Simulation summary

compound  space group  system  method  remark  result  expt.
Zn6S5Se  C2  -  DFT (PBEsol)  -  theoretical largest Eg near the Fermi energy 1.901 eV; theoretical energy gap between occupied and unoccupied states 1.901 eV  -
phosphorus (P)  Amm2  neutral H(i) center, cell size N_atoms = 24  r2SCAN+D3(BJ)  -  theoretical largest Eg near the Fermi energy 0.744 eV; theoretical energy gap between occupied and unoccupied states 0.000 eV  undoped P (black phosphorus): band gap 0.3 eV (layered)
monoclinic lanthanum oxyorthosilicate  -  Sc(La) center (8-fold site), 1/8 substitution  HSE06 hybrid DFT  -  theoretical largest Eg near the Fermi energy 5.951 eV; theoretical energy gap between occupied and unoccupied states 5.951 eV  La2SiO5 (P21/c): optical gap 4.94 eV (undoped, indirect-allowed Tauc plot, diffuse reflectance)
Be3 S3 Se1 Zn1  R3m  Te(Se) center, 1/4 substitution  AM05  -  theoretical largest Eg near the Fermi energy 0.997 eV; theoretical energy gap between occupied and unoccupied states 0.997 eV  -
ZnAl2O4 spinel  Fd-3m  Pd substituting for Al, 1 in 8  DD-r2SCANH  -  theoretical largest Eg near the Fermi energy 3.410 eV; theoretical energy gap between occupied and unoccupied states 3.410 eV; total magnetization of the cell 1 μB; maximum atom-resolved spin moment 0.636 μB  -
C1 Ge5 Si6  C2  Al(Si) center (site 2 of 3), 1/24 substitution  HSE06 hybrid DFT  -  theoretical largest Eg near the Fermi energy 0.550 eV; theoretical energy gap between occupied and unoccupied states 0.000 eV  -
IrK2RbH6  #225  neutral rubidium on the potassium site, calculated in a cell of 30 atoms  DD-RSH-CAM  -  theoretical largest Eg near the Fermi energy 6.495 eV; theoretical energy gap between occupied and unoccupied states 6.495 eV  -
CdHgZn5Te7  R3m  neutral Hg-on-Zn antisite (site 1 of 5), 42-atom cell  HSE06 hybrid DFT  -  theoretical largest Eg near the Fermi energy 1.287 eV; theoretical energy gap between occupied and unoccupied states 1.287 eV  -
Mg2HgZn3Te6 (magnesium mercury zinc telluride)  P3m1  Cl(Te) center (site 1 of 6), 1/18 substitution  DFT-LDA  -  theoretical largest Eg near the Fermi energy 0.201 eV; theoretical energy gap between occupied and unoccupied states 0.000 eV  -
CdGa2SnAs4 (cadmium gallium tin arsenide)  I-42m  Pb(Sn) center, 1/5 substitution  HSE06 hybrid DFT  -  theoretical largest Eg near the Fermi energy 0.460 eV; theoretical energy gap between occupied and unoccupied states 0.460 eV  -
ScPbIO6  P312  -  DD-r2SCANH  -  theoretical largest Eg near the Fermi energy 4.135 eV; theoretical energy gap between occupied and unoccupied states 4.135 eV  -
Cs2NaVO4 (cesium sodium vanadium oxide)  P21/m  -  HSE06 hybrid DFT  -  theoretical largest Eg near the Fermi energy 5.578 eV; theoretical energy gap between occupied and unoccupied states 5.578 eV  -
ordered Mg0.5Zn0.5S  I-42d  neutral Va(S) center, cell size N_atoms = 32  r2SCAN meta-GGA  -  theoretical largest Eg near the Fermi energy 2.509 eV; theoretical energy gap between occupied and unoccupied states 2.509 eV  -
SiO2  C2/c  Cu substituting for Si (site 1 of 2), 1 in 12  HSE06 hybrid DFT  -  theoretical largest Eg near the Fermi energy 4.887 eV; theoretical energy gap between occupied and unoccupied states 1.990 eV; total magnetization of the cell 3 μB; maximum atom-resolved spin moment 1.173 μB  undoped SiO2 (phase not stated): band gap 9.0 eV (300 K)
Mn2Cr3FeO8 (manganese chromium iron oxide)  R-3m  neutral Fe(Cr) center, cell size N_atoms = 28  HSE06 hybrid DFT  -  theoretical largest Eg near the Fermi energy 2.132 eV; theoretical energy gap between occupied and unoccupied states 2.132 eV; total magnetization of the cell 10 μB; maximum atom-resolved spin moment 4.167 μB  -
calcium carbonate-IIIb  -  neutral Va(C) center (site 2 of 2), cell size N_atoms = 40  DD-r2SCANH  -  theoretical largest Eg near the Fermi energy 7.678 eV; theoretical energy gap between occupied and unoccupied states 7.678 eV  -
La2HfO5 (lanthanum hafnium oxide)  Cmcm  neutral Va(Hf) center, cell size N_atoms = 48  r2SCAN meta-GGA  -  theoretical largest Eg near the Fermi energy 2.730 eV  -
CsRb2Ag3Bi2 intermetallic  R-3m  -  HSE06 hybrid DFT  -  theoretical largest Eg near the Fermi energy 1.559 eV; theoretical energy gap between occupied and unoccupied states 1.559 eV  -
Sc4InAlN6 (scandium indium aluminum nitride)  P3m1  Cd(In) center, 1/4 substitution  HSE06 hybrid DFT  -  theoretical largest Eg near the Fermi energy 1.520 eV; theoretical energy gap between occupied and unoccupied states 0.000 eV  -
Ge1 I1 O6 Rb1  P312  neutral Va(O) center, cell size N_atoms = 27  HSE06 hybrid DFT  -  theoretical largest Eg near the Fermi energy 3.652 eV; theoretical energy gap between occupied and unoccupied states 3.652 eV  -
zirconium trisulfide (ZrS3)  -  Cl(S) center (3-fold site) in a sheet, 8.33% Cl substitution  HSE06 hybrid DFT  doubtful: a missing or small moment may come from starting with too little spin, or none  theoretical largest Eg near the Fermi energy 0.693 eV; theoretical energy gap between occupied and unoccupied states 0.000 eV; total magnetization of the cell 0.000 μB; maximum atom-resolved spin moment 0.000 μB  -
tristrontium silicate (Sr3SiO5)  P4/ncc  -  HSE06 hybrid DFT  -  theoretical largest Eg near the Fermi energy 5.555 eV; theoretical energy gap between occupied and unoccupied states 5.555 eV  -
Y3Cu3Sb4 (yttrium copper antimonide)  I-43d  As(Sb) center, 1/16 substitution  HSE06 hybrid DFT  -  theoretical largest Eg near the Fermi energy 0.661 eV; theoretical energy gap between occupied and unoccupied states 0.661 eV  -
Ba2LaRuO6  P-1  -  r2SCAN meta-GGA  not the ground state  theoretical largest Eg near the Fermi energy 0.980 eV; theoretical energy gap between occupied and unoccupied states 0.980 eV  -
lutetium(III) telluride (Lu2Te3)  R-3  Sc(Lu) center (site 2 of 3), 1/12 substitution  DD-r2SCANH  -  theoretical largest Eg near the Fermi energy 1.764 eV; theoretical energy gap between occupied and unoccupied states 1.764 eV  -
Be2SnGeAs4  I-4  -  HSE06 hybrid DFT  -  theoretical largest Eg near the Fermi energy 1.323 eV; theoretical energy gap between occupied and unoccupied states 1.323 eV  -
Mo1 Se3 Te1 W1  P-6m2  neutral Se(W) center, cell size N_atoms = 48  DD-RSH-CAM  -  theoretical largest Eg near the Fermi energy 0.370 eV  -
Al6 C3 N2  R-3m  In(Al) center (next to 1 C and 3 N), 1/18 substitution  HSE06 hybrid DFT  -  theoretical largest Eg near the Fermi energy 0.548 eV; theoretical energy gap between occupied and unoccupied states 0.548 eV  -
Ge7SSe5Te  Cm  neutral Ge-on-Se antisite (site 3 of 5), 42-atom cell  HSE06 hybrid DFT  -  theoretical largest Eg near the Fermi energy 0.345 eV; theoretical energy gap between occupied and unoccupied states 0.000 eV  -
BaSrZnAs2 (barium strontium zinc arsenide)  Cmc21  neutral Va(As) center (8-fold site), cell size N_atoms = 30  HSE06 hybrid DFT  -  theoretical largest Eg near the Fermi energy 0.431 eV; theoretical energy gap between occupied and unoccupied states 0.251 eV; total magnetization of the cell 1 μB; maximum atom-resolved spin moment 0.112 μB  -
cubic yttrium oxide  Ia-3  As(O) center, 1/24 substitution  evGW@r2SCAN  -  theoretical largest Eg near the Fermi energy 2.631 eV; theoretical energy gap between occupied and unoccupied states 2.631 eV  undoped Y2O3 (Ia-3): band gap 5.6 eV (approximate value)
KNa2YCl6 (potassium sodium yttrium chloride)  R3  Se(Cl) center (site 1 of 2), 1/18 substitution  RS-DDH  doubtful  theoretical largest Eg near the Fermi energy 3.839 eV  -